Relaxed structures from a DFT study of these cases:
- bulk polar (Pca21) Hf0.5Zr0.5O2; ordered alloy, stress-free
- bulk rock-salt TaC; stress-free
- a shorted capacitor of polar (Pca21) Hf0.5Zr0.5O2 (001) between Ta-ended TaC(111) electrodes; 8 cation planes thick, ordered alloy, rock-salt TaC strained to fit the film, abrupt single-domain model

They can include metastable forms, forms that only their symmetry keeps from distorting, and reference structures, such as a clean host or a free molecule. Many lattices were held, and may come from another functional. Learned potentials proposed many of the starting structures, and made any amorphous part.

A periodic stack of film and electrode (30 C, 24 Hf, 96 O, 40 Ta and 24 Zr atoms), relaxed in r2SCAN+rVV10 with its third lattice vector free:
214
Lattice="5.2453 0 0 0.0046 15.1053 0 2.5067 2.7135 31.0417" pbc="T T T"
Zr 2.452 2.381 0.009
Hf 5.068 4.774 0.109
Zr 2.394 7.39 0.086
O 3.481 10.901 0.709
O 0.818 11.469 0.715
O 3.457 0.82 0.816
O 3.367 5.795 0.808
O 0.712 6.47 0.826
O 0.841 1.409 0.897
O 4.051 13.52 1.041
O 4.011 8.435 1.066
O 1.372 8.909 1.148
O 1.385 13.928 1.064
O 1.364 3.875 1.175
O 4.017 3.388 1.275
Hf 5.376 12.56 2.421
Hf 5.362 7.523 2.524
Zr 2.77 9.915 2.464
Zr 2.747 14.927 2.485
Hf 5.393 2.468 2.576
Zr 2.761 4.809 2.57
O 1.89 6.553 3.195
O 4.537 10.886 3.193
O 1.893 11.584 3.16
O 4.51 0.801 3.264
O 1.907 1.489 3.284
O 4.518 5.837 3.261
O 3.812 8.521 3.688
O 1.178 8.907 3.718
O 3.81 13.529 3.673
O 1.153 13.916 3.685
O 3.833 3.46 3.806
O 1.187 3.862 3.772
Zr 2.43 7.52 5.027
Hf 5.055 9.874 5.01
Zr 2.428 12.552 5.006
Hf 5.053 14.889 5.024
Zr 2.43 2.467 5.096
Hf 5.045 4.823 5.073
O 3.295 0.749 5.726
O 0.647 1.486 5.748
O 3.28 5.796 5.711
O 0.663 6.539 5.718
O 3.285 10.833 5.667
O 0.667 11.563 5.707
O 3.996 3.451 6.323
O 1.347 3.862 6.308
O 4.008 8.49 6.25
O 1.36 8.901 6.262
O 4.004 13.505 6.254
O 1.364 13.928 6.255
Hf 5.391 7.537 7.548
Zr 2.767 9.88 7.547
Hf 5.397 12.568 7.544
Hf 5.387 2.488 7.587
Zr 2.765 4.836 7.589
Zr 2.77 14.901 7.568
O 4.539 0.772 8.244
O 1.921 1.533 8.212
O 4.547 5.82 8.236
O 1.913 6.572 8.207
O 4.549 10.853 8.211
O 1.918 11.604 8.199
O 3.845 3.455 8.837
O 1.202 3.87 8.831
O 3.845 8.496 8.791
O 1.201 8.911 8.796
O 3.85 13.517 8.803
O 1.2 13.941 8.807
Zr 2.421 2.481 10.109
Hf 5.049 4.821 10.093
Zr 2.435 7.522 10.078
Hf 5.055 9.866 10.066
Zr 2.428 12.563 10.088
Hf 5.043 14.891 10.089
O 5.87 1.522 10.729
O 3.277 5.784 10.726
O 5.897 6.549 10.738
O 3.278 10.819 10.703
O 5.897 11.584 10.74
O 3.261 15.839 10.713
O 4.003 8.487 11.324
O 1.357 8.906 11.321
O 3.984 13.511 11.347
O 1.344 13.943 11.343
O 3.986 3.448 11.355
O 1.337 3.873 11.358
Hf 5.383 2.484 12.614
Zr 2.78 4.819 12.618
Hf 5.404 7.528 12.58
Zr 2.776 9.882 12.591
Hf 5.404 12.583 12.603
Zr 2.764 14.918 12.628
O 1.941 1.586 13.173
O 1.946 6.584 13.206
O 4.577 10.832 13.224
O 1.941 11.62 13.222
O 4.578 15.829 13.197
O 4.57 5.805 13.258
O 1.226 8.902 13.85
O 3.854 3.435 13.886
O 1.213 3.887 13.894
O 3.875 8.492 13.856
O 3.863 13.497 13.886
O 1.206 13.954 13.885
Zr 2.35 2.496 15.148
Hf 5.029 4.793 15.135
Zr 2.469 7.496 15.075
Hf 5.069 9.881 15.079
Zr 2.421 12.572 15.141
Hf 4.981 14.882 15.131
O 5.801 1.546 15.631
O 3.182 15.816 15.562
O 3.291 5.777 15.709
O 3.314 10.836 15.706
O 5.896 11.597 15.729
O 5.953 6.513 15.753
O 3.888 3.417 16.417
O 4.023 8.496 16.426
O 1.367 8.898 16.389
O 6.499 13.968 16.42
O 6.461 3.911 16.515
O 3.877 13.496 16.504
Hf 5.489 7.51 17.539
Hf 5.264 2.441 17.628
Zr 2.817 9.831 17.602
Hf 5.451 12.632 17.64
Zr 2.632 14.999 17.632
Zr 2.838 4.729 17.709
O 1.88 1.767 18.038
O 4.487 15.718 18.032
O 4.177 6.187 18.205
O 1.646 11.312 18.179
O 4.311 11.103 18.524
O 1.591 6.266 18.574
Ta 1.689 1.928 20.176
Ta 6.851 7.967 20.214
Ta 4.244 9.526 20.225
Ta 4.312 15.539 20.171
Ta 4.253 3.459 20.328
Ta 6.839 4.997 20.348
Ta 4.248 6.469 20.275
Ta 1.638 11.001 20.253
Ta 4.217 12.465 20.293
Ta 6.887 14.003 20.308
C 5.169 1.922 21.484
C 2.497 3.436 21.524
C 5.097 4.967 21.531
C 2.53 6.467 21.502
C 5.124 7.984 21.492
C 2.516 9.482 21.488
C 5.15 11 21.483
C 2.49 12.492 21.497
C 5.119 14.014 21.473
C 2.553 15.532 21.477
Ta 6.01 3.437 22.823
Ta 6.005 6.475 22.82
Ta 3.38 7.98 22.784
Ta 6.007 9.479 22.818
Ta 3.392 11.006 22.788
Ta 6.009 12.503 22.809
Ta 3.398 14.009 22.798
Ta 6.03 15.53 22.792
Ta 3.41 17.014 22.777
Ta 3.394 4.951 22.889
C 6.859 8.037 24.103
C 6.884 16.975 24.137
C 4.266 3.421 24.195
C 6.859 4.935 24.209
C 4.265 6.46 24.19
C 4.274 9.494 24.153
C 6.891 11.008 24.158
C 4.269 12.504 24.167
C 6.89 14.013 24.166
C 4.284 15.514 24.164
Ta 2.415 6.632 25.391
Ta 2.542 9.475 25.446
Ta 2.448 3.245 25.45
Ta 5.116 7.926 25.496
Ta 5.155 10.998 25.484
Ta 2.537 12.517 25.497
Ta 5.151 14.033 25.515
Ta 2.538 15.495 25.538
Ta 5.318 4.93 25.643
Ta 5.113 17.042 25.571
O 3.317 4.954 26.147
C 6.031 9.482 26.774
C 3.426 11 26.793
C 6.033 12.486 26.795
C 3.419 7.918 26.861
C 3.411 13.978 26.858
C 6.032 15.489 26.868
C 3.427 17.083 26.924
C 6.122 3.473 27.002
C 6.11 6.402 27.003
C 3.444 4.93 27.545
Ta 6.927 8.016 28.099
Ta 4.27 9.514 28.052
Ta 6.935 10.98 28.06
Ta 4.314 12.479 28.118
Ta 6.888 13.931 28.087
Ta 4.282 15.477 28.066
Ta 6.953 16.984 28.077
Ta 4.455 3.357 28.385
Ta 4.351 6.594 28.379
Ta 6.907 5.034 28.617
O 5.996 9.584 29.397
O 3.416 8.19 29.495
O 6.139 12.349 29.455
O 3.486 11.049 29.561
O 6.071 6.74 29.722
Hf 7.624 12.594 30.982
Zr 4.981 15.229 31.012
Hf 7.605 17.757 31.022
